Computed values

r2SCAN+rVV10 predicts that the reaction Al-O + H2 → Al-H + H-O of one molecule with one Al-O bond in amorphous-phase Al2SiO5 (at one 1.7 Å bond picked for a low transition state and for a low product, with the attacked Al bonded to 4 O, and the leaving O to 2 Al at an angle of 126° to the bond, before the molecule comes) (remark: a learned potential made the glass) has a Bader charge on Al at the site of attack of 2.48 e and a partial charge (Bader) on the leaving O of -1.62 e. r2SCAN+rVV10 gives antipolar Pbca-ZrO2 with 6.25% of the host cations replaced by aluminum and 3.12% by tungsten (stress-free, one quasi-random Zr29Al2WO64 cell) a volume per cation of 33.10 Å^3. r2SCAN predicts that N on O's site next to Ti on Mg's site in MgO (space group Fm-3m) (in its lowest form at each charge) (remark: not checked against measurements) has a (1+/0) donor level above the valence band of 3.55 eV, a pressure coefficient of the (+1/0) charge transition level with respect to the valence band edge of 7 meV/GPa and a pressure coefficient of the depth of the (+1/0) charge transition level below the conduction band edge of 54 meV/GPa. HSE06 on r2SCAN geometries predicts that InGaZnO4 (space group R3m) doped with 1.4×10²¹ cm⁻³ Ce on 11.1% of the In sites (crystal with Ga and Zn in separate layers, periodic array of neutral dopants, at the undoped r2SCAN lattice, no spin-orbit coupling) (remark: this method missed its lab check; other states lie between the host-like edges) has a computed change in the gap between the host-like VBM and CBM on doping of 0.175 eV. HSE06 (partly with r2SCAN force constants) + T-matrix and Boltzmann transport predicts that B on In's site in bixbyite In2O3 (space group Ia-3) (C2-symmetric In site, charge +3, 1 unpaired electron, B relaxed off the site, no free-carrier scattering, 1e20 defects/cm³) (remark: the same calculation in r2SCAN missed its lab check on dopants that give free carriers; leaves out scattering by the defect's spin or reorientation) has a mean phonon-defect scattering rate at 0.5 THz (mass perturbation only) of 0.012 ns⁻¹, a mean phonon-defect scattering rate at 1 THz (mass perturbation only) of 0.17 ns⁻¹, a mean phonon-defect scattering rate at 1.5 THz (mass perturbation only) of 0.80 ns⁻¹, a mean phonon-defect scattering rate at 2 THz (mass perturbation only) of 2.3 ns⁻¹, a mean phonon-defect scattering rate at 3 THz (mass perturbation only) of 11 ns⁻¹ and a mean phonon-defect scattering rate at 4 THz (mass perturbation only) of 35 ns⁻¹. HSE06-D3//r2SCAN+rVV10 predicts that InMe3 adsorbed on GaN(0001), with three Cl for every four top Ga atoms (coverage 0.95 per nm², intact) (remark: not checked against measurements; partly dissociated, with a bond stretched by over 18%; the slab has an unscreened polarization field; a bond of the surface opens) has an adsorption energy E_ads (negative = exothermic) of -1.32 eV. harmonic transition-state theory on RPBE//rev-vdW-DF2 predicts that the reaction Rh(CH2CHCHCH2)(Cp)* → Rh(CH2CHCHCH2)* + (Cp)* on Rh(111) precovered with 5.7 NH per nm² (1.57 nm² cell) (remark: an adsorbate's ring lies on the surface, and has nearly left its metal; an adsorbed state may be short-lived; may be too fast, as any rise to the separated fragments isn't counted; the reactant is unbound in this method, so this means little) has a log10 of the forward rate constant in s⁻¹ at 200 °C of 12.4, a log10 of the forward rate constant in s⁻¹ at 300 °C of 12.5 and a log10 of the forward rate constant in s⁻¹ at 400 °C of 12.6. rev-vdW-DF2 gives gaseous Os(C5Me5)(C6H9O) (C6H9O has SMILES C=C(C)C=C(C)[O-]) (from the crystal with space group P212121, 4 formula units per primitive cell, hypothetical packing copied from the Ru analogue) a dipole moment of 3.18 D, an Os-O bond length (avg.) of 2.174 Å and an Os-C bond length (avg.) of 2.197 Å.